Task: estimate the r2SCAN on HSE06 geometries result for the Tc_Ti defect in rutile O2Ti (P42/mnm, No. 136) (charge -2, spin 3/2, about Cs symmetry, nucleus: Ti with 6 O at 2.00 to 2.03 Å, 3.58 Å from the atom with the most spin) (remark: not checked against measurements; this charge is never the stable one).
Answer: ⁴⁷Ti quadrupolar coupling constant 17.4 MHz

Q: What does r2SCAN on HSE06 geometries give for the Ti_Al-Ca_Al associate in aluminum nitride AlN (charge +1, spin 1/2, about C1 symmetry, nucleus: Ti with 4 N at 1.85 to 1.93 Å, part of the defect, 4.76 Å from the atom with the most spin) (remark: not checked against measurements; the sign means little, as η is near 1)?
A: The ⁴⁷Ti quadrupolar coupling constant is -18.8 MHz.

Task: estimate the DD-PBE0 on HSE06 geometries result for the Ru_Ti defect in tetragonal O3SrTi (I4/mcm, No. 140) (charge -1, spin 1/2, about C4h symmetry, nucleus: Ti with 6 O at 1.90 to 1.99 Å, 3.88 Å from the atom with the most spin, mean of 4 alike) (remark: not checked against measurements; some of the distortion may be the host's own; the sign means little, as η is near 1).
Answer: ⁴⁷Ti quadrupolar coupling constant 5.10 MHz

Task: estimate the r2SCAN on HSE06 geometries result for the O_i-Ti_Hf associate in monoclinic HfO2 (P21/c, No. 14) (charge -1, spin 1/2, about C1 symmetry, nucleus: Ti with 7 O at 1.86 to 2.52 Å, part of the defect, 3.61 Å from the atom with the most spin) (remark: not checked against measurements; this charge is never the stable one; the sign means little, as η is near 1).
Answer: ⁴⁷Ti quadrupolar coupling constant -26.1 MHz

Task: estimate the r2SCAN on HSE06 geometries result for the Ti_Hf-La_Hf associate in ordered Hf0.5Zr0.5O2 (Pc, No. 7) (polar orthorhombic phase, Hf and Zr in alternate (001) planes, charge 0, spin 1/2, about C1 symmetry, nucleus: Ti with 7 O at 1.86 to 2.40 Å, part of the defect, 2.16 Å from the atom with the most spin) (remark: not checked against measurements; a lower, rearranged state exists).
Answer: ⁴⁷Ti quadrupolar coupling constant 39.1 MHz